Computed values

Within optB88-vdW//r2SCAN+rVV10, the reaction O-H* + GaCl3 → O-GaCl2* + HCl at a full inhibitor layer of (dimethylamino)trimethylsilane (bound by SiMe3(NMe2) + H* → SiC3H9* + C2H7N; 2.8 per nm²) on amorphous SiO2 with 4.1 OH per 100 Å² of surface (1.45 nm² supercell) (remark: not checked against measurements; includes a rearrangement of the surface; one patch of a glass that a learned potential made; the slab has a lower form) is found to have a transition-state energy (relative to the separated reactants) of 0.17 eV, an activation barrier (from the adsorbed state) of 0.91 eV, a shift of the transition-state energy by the inhibitor (inhibited less uninhibited surface, each at its best site) of 0.63 eV, a reaction energy (from the separated reactants to the adsorbed products) of 0.03 eV and a reaction energy (from the separated reactants to the separated products) of -0.08 eV.

The reaction O-[C3H9Si]* + MoO2Cl2 → O-MoO2Cl* + [C3H9Si]Cl at a full inhibitor layer of (dimethylamino)trimethylsilane (bound by SiMe3(NMe2) + H* → SiC3H9* + C2H7N; 3.1 per nm²) on (-111) facet of monoclinic HfO2 bearing 2.3 terminal and 2.3 bridging hydroxyl (OH) groups per square nanometer (1.31 nm² supercell) was studied in HSE06-D3(BJ)//r2SCAN+rVV10 (remark: not checked against measurements), where its reaction energy (from the separated reactants to the adsorbed products) equals -1.27 eV and its reaction energy (from the separated reactants to the separated products) equals -0.98 eV.

Within transition-state theory on optB88-vdW//r2SCAN+rVV10, the reaction O-[C6H11]* + HfCl4 → O-HfCl3* + [C6H11]Cl at a full inhibitor layer of 3-hexyne (bound by hexyne + H* → C6H11*; 3.1 per nm²), less one molecule per cell, on TiN(111), with a full layer of O in the places of the next N, and H on one O in three (1.62 nm² cell, gas at 10 Pa) (remark: not checked against measurements; from a constrained structure, not a true saddle; the final products' energy is unknown; with estimated vibrations) is found to have a log10 of the net rate per site in s⁻¹, ignoring competing reactions (150 °C) of -38.2, a log10 of the net rate per site in s⁻¹, ignoring competing reactions (250 °C) of -31.2 and a log10 of the net rate per site in s⁻¹, ignoring competing reactions (350 °C) of -26.5.

Within optB88-vdW//r2SCAN+rVV10, the reaction Ru(tmm)(CO)3 → Ru(tmm)(CO)2* + CO* (Ru(tmm)(CO)3 = tricarbonyl(trimethylenemethane)ruthenium) at a full inhibitor layer of 1-octanethiol (bound by OctSH → C8H17S* + ½ H2; 5.7 per nm²), less one molecule per cell, on bare Ru(0001) (1.57 nm² cell) (remark: not checked against measurements; the inhibitors move aside, over an unknown barrier; the reference layer relaxed to a lower form; the top may be a constrained point on the way into the layer) is found to have a transition-state energy (relative to the separated reactants) of 0.71 eV and a shift of the transition-state energy by the inhibitor (inhibited less uninhibited surface, each at its best site) of 3.86 eV.

Within transition-state theory on optB88-vdW//r2SCAN+rVV10, the reaction C6H5* + H2O → C6H6 + OH* at a full inhibitor layer of C6H6 (bound by C6H6 → C6H5* + ½ H2; 2.7 per nm²) on clean (110) surface of tungsten (in-plane cell area 1.48 nm², pressure of the gas 10 Pa) (remark: r2SCAN+rVV10 missed its lab check on layers' densities and losses; includes a rearrangement of the surface; the loss may only thin the layer) is found to have a log10 of the net rate per site in s⁻¹, ignoring competing reactions (150 °C) of 2.5, a log10 of the net rate per site in s⁻¹, ignoring competing reactions (250 °C) of 2.1, a log10 of the net rate per site in s⁻¹, ignoring competing reactions (350 °C) of 1.9 and a log10 of the net rate per site in s⁻¹, ignoring competing reactions (450 °C) of 1.7.